- low-cristobalite SiO2(101) with 4.9 single silanol groups per square nanometre, reaction O-La(iPrCp)2* + O3 → O-La(iPrCp)(iPrCpO3)* (oxidant's insertion; following O-H* + La(iPrCp)3 → O-La(iPrCp)2* + iPrCpH; the grafted La is bonded to two O and two OH of the surface), surface supercell of 1.63 nm²: transition-state theory on HSE06-D3(BJ)//r2SCAN+rVV10 (remark: not checked against measurements; a barrierless path may exist; a higher saddle may lie on the way; an electron probably moves on adsorption; its electronic state is in doubt; one determinant describes ozone poorly; the reference surface relaxed to a lower form; the surface has already gained unpaired spins) log10 of the surface reaction rate constant in s⁻¹, starting from the adsorbed state, at 100 °C -1.7, log10 of the surface reaction rate constant in s⁻¹, starting from the adsorbed state, at 200 °C 1.2, log10 of the surface reaction rate constant in s⁻¹, starting from the adsorbed state, at 300 °C 3.0, log10 of the surface reaction rate constant in s⁻¹, starting from the adsorbed state, at 400 °C 4.4
- H-covered Si(001)-2×1, reaction SiCl4(g) + H* → SiCl3* + HCl(g) (exchange with a surface group; the two bonds swap partners) at a surface Si atom, surface supercell of 2.36 nm²: transition-state theory on ωB97M-V//r2SCAN+rVV10 (remark: not checked against measurements; another reaction may be faster) log10 of the surface reaction rate constant in s⁻¹, starting from the adsorbed state, at 800 °C 2.9, log10 of the surface reaction rate constant in s⁻¹, starting from the adsorbed state, at 1000 °C 4.5
- hydroxylated α-Al2O3(0001), with 15.3 bridging OH per nm², reaction O-H* + Pt(MeCp)Me3 → O-Pt(MeCp)Me2* + CH4 (first ligand exchange), simulation cell of area 1.37 nm²: transition-state theory on HSE06-D3(BJ)//r2SCAN+rVV10 (remark: r2SCAN+rVV10 missed its lab check on barriers) base-10 logarithm of the forward reaction rate constant (s⁻¹) from the adsorbed complex at 100 °C -16.7, base-10 logarithm of the forward reaction rate constant (s⁻¹) from the adsorbed complex at 200 °C -10.6, base-10 logarithm of the forward reaction rate constant (s⁻¹) from the adsorbed complex at 300 °C -6.7, base-10 logarithm of the forward reaction rate constant (s⁻¹) from the adsorbed complex at 400 °C -3.9
- otherwise bare Si(001)-(2×1) with one Ge atom immediately beneath the site, reaction GeH3* → GeH2* + H* (decomposition of an adsorbed fragment; the group's H moves to a surface Si atom that is two bonds from its site) at the two atoms of one dimer (Si-GeH3 and Si-H), surface supercell of 2.36 nm²: transition-state theory on HSE06-D3(BJ)//r2SCAN+rVV10 (remark: r2SCAN+rVV10 missed its lab check on barriers; a lower path may exist; may be too high, as neighbouring dimers tilt alike at a saddle) lg(k/s⁻¹) at 400 °C 6.6, lg(k/s⁻¹) at 600 °C 7.9, lg(k/s⁻¹) at 800 °C 8.7, lg(k/s⁻¹) at 1000 °C 9.2
- Ge(100)-(2×1) with one OH and one H per dimer, all OH on the same side of the dimer row, reaction O-H* + ZnEt2 → O-ZnEt* + C2H6 (first ligand exchange), surface supercell of 1.28 nm²: transition-state theory on r2SCAN+rVV10 (remark: this method missed its lab check on barriers) log10 of the surface reaction rate constant in s⁻¹, starting from the adsorbed state, at 100 °C 3.9, log10 of the surface reaction rate constant in s⁻¹, starting from the adsorbed state, at 200 °C 5.6, log10 of the surface reaction rate constant in s⁻¹, starting from the adsorbed state, at 300 °C 6.8, log10 of the surface reaction rate constant in s⁻¹, starting from the adsorbed state, at 400 °C 7.6
- β-Si3N4(0001) with a NH2 coverage of 6.0 nm⁻² and a NH coverage of 6.0 nm⁻², etch step (*N)2(*NH)SiF + HF(g) + iPrOH(g) → (*N)2SiF2···*NH2 + CH3(CH(CH3)(OH))(g) (HF adding across the Si-N back bond (to *NH), with iPrOH as the proton's relay), cell area 1.50 nm²: transition-state theory on r2SCAN+rVV10 (remark: this method missed its lab check on barriers; the products lie above the transition state) log10 of the surface reaction rate constant in s⁻¹ at 25 °C, from the adsorbed state -7.5, log10 of the surface reaction rate constant in s⁻¹ at 250 °C, from the adsorbed state 1.1, log10 of the surface reaction rate constant in s⁻¹ at 600 °C, from the adsorbed state 5.6
- Ta(110) with 4.9 Cl per nm² on its terrace, etch step *TaCl2 + *Cl → TaCl3(g) (the Ta is an adatom, and takes Cl from the terrace), 1.23 nm² cell: transition-state theory on RPBE//r2SCAN+rVV10 (remark: not checked against measurements; a higher saddle may lie on the way; the products lie above the transition state) log10[k(25 °C)/s⁻¹] for crossing the barrier 1.1, log10[k(250 °C)/s⁻¹] for crossing the barrier 6.0, log10[k(600 °C)/s⁻¹] for crossing the barrier 8.6
- hydroxylated bixbyite In2O3(111), with 3.4 bridging OH per nm², reaction O-InMe2* + N2O → O-InMe(OMe)* + N2 (oxidant's insertion; following O-H* + InMe3 → O-InMe2* + CH4; the grafted In is bonded to one O and one OH of the surface), 1.78 nm² cell: transition-state theory on rev-vdW-DF2//r2SCAN+rVV10 (remark: not checked against measurements) base-10 logarithm of the forward reaction rate constant (s⁻¹) from the adsorbed complex at 300 °C -2.5, base-10 logarithm of the forward reaction rate constant (s⁻¹) from the adsorbed complex at 400 °C -0.2
- clean GaN(10-10), strained by −1.5% in its plane, reaction NH3(g) → NH2* + H* (dissociative adsorption; NH2 goes to the Ga atom and H to the N atom) at two bonded surface atoms (bare Ga and bare N), 1.28 nm² cell: transition-state theory on rev-vdW-DF2//r2SCAN+rVV10 (remark: r2SCAN+rVV10 missed its lab check on barriers) log10 of the surface reaction rate constant in s⁻¹, starting from the adsorbed state, at 700 °C 9.3, log10 of the surface reaction rate constant in s⁻¹, starting from the adsorbed state, at 900 °C 10.0, log10 of the surface reaction rate constant in s⁻¹, starting from the adsorbed state, at 1100 °C 10.5